Calculated properties

crystal	space group	case	functional	remark	result
TiMo2Si2C5	No. 156	gallium substituting for silicon (site 1 of 2), sublattice concentration 1/8	LDA	-	density of states within about 0.4 eV of the Fermi level 0.496 states/eV per atom
ZrAu2Al (10-10) surface	No. 194	thickness t = 11.5 Å	r2SCAN	-	mean distance to the nearest neighbour 2.688 Å; distance between the film's outermost nuclei 9.950 Å; shortest distance between two atoms 2.569 Å
Hf2SnS4Se2	No. 8	sheet, 2 ML	rev-vdW-DF2	-	theoretical band gap 0.6 eV
HfZrNb2Se6Te2	No. 6	-	r2SCAN+rVV10	-	energy of formation -1.1 eV per atom
MgCu2SiS2Se2	No. 5	neutral silicon-on-magnesium antisite, 32-atom supercell, elemental reference states	PET-OMat-S (machine-learned potential)	-	defect formation energy 3.6 eV
Cd5S3Se2 (100) surface	No. 71	thickness t = 5.8 Å	PBEsol	-	work function 5.0 eV
UCoGa5	No. 123	neutral cobalt interstitial, cell size N_atoms = 28	rVV10	-	density of states within about 0.4 eV of the Fermi level 0.936 states/eV per atom; spin polarisation near the Fermi level 29.23 %; largest spin moment on one atom 1.490 μB
Mg3PtPd	-	(001) film, about 9 Å thick ({110} on the underlying tetragonal axes)	HSE12s	-	theoretical band gap 0.0 eV
Sc5CN4 (100) surface	No. 87	thickness t = 10.7 Å	r2SCAN	-	density of states within about 0.2 eV of the Fermi level 0.303 states/eV per atom
SrMg2AuGa	I4mm	Ca substituting for Mg, 1 in 10	r2SCAN	-	lattice constant a 4.498 Å; lattice constant c 12.09 Å; mean distance from the doped site to its 8 nearest neighbours 3.106 Å; change in volume per atom 2.455 %
Nb8Au (100) surface	No. 139	thickness t = 19.3 Å	r2SCAN	-	work function 3.8 eV
CsLiTeCl6	No. 149	neutral cesium interstitial, cell size N_atoms = 27	r2SCAN	doubtful	net spin moment of the cell 1 μB
MnFeB2 (010) surface	No. 38	thickness t = 4.3 Å	HSE06	-	theoretical band gap 0.0 eV
Pt5Cu6Zn	No. 71	-	r2SCAN+D3(BJ)+SOC	-	density of states within about 0.4 eV of the Fermi level 0.590 states/eV per atom
Sn2PbSi3C4Ge2	P1	-	LDA	-	density of states within about 0.4 eV of the Fermi level 0.209 states/eV per atom
A15 Ti3Au	-	molybdenum substituting for gold, 25% Mo substitution	v2-sregTM	-	density of states within about 0.4 eV of the Fermi level 1.284 states/eV per atom
TiTa5	P21/m	-	HSE06	-	density of states within about 0.4 eV of the Fermi level 1.135 states/eV per atom
Ca2AuAg	Fm-3m	Pd substituting for Au, 1 in 8	LDA	doubtful: it includes the strain energy of another functional's geometry	substitution energy 0.4 eV
Cd2HgSTe2	No. 119	neutral tellurium-on-cadmium antisite, 30-atom supercell, elemental reference states	TM	doubtful: it includes the strain energy of another functional's geometry	defect formation energy 2.2 eV
Zr4RhCo	No. 97	-	HSE06	-	density of states within about 0.4 eV of the Fermi level 0.890 states/eV per atom
In2GaTeSe2	-	neutral In vacancy (site 1 of 4) in a sheet, 36-atom cell	r2SCAN	-	height between the outermost atoms 5.514 Å; mean outward shift of the defect site's first shell of neighbours 0.081 Å; largest shift of a host atom 0.836 Å
RbMnSe2	I-4m2	neutral Se vacancy, 36-atom cell	PBEsol	-	density of states within about 0.4 eV of the Fermi level 0.426 states/eV per atom; spin polarisation near the Fermi level 91.02 %; net spin moment of the cell 38 μB; largest spin moment on one atom 3.990 μB
Sr2Pd2Ag (100) surface	No. 127	thickness t = 7.4 Å	HSE06	doubtful: it includes the strain energy of another functional's geometry	surface energy 0.7 J/m²
TiNbCo4Al2	P-4m2	-	HSE12s	-	density of states within about 0.4 eV of the Fermi level 0.615 states/eV per atom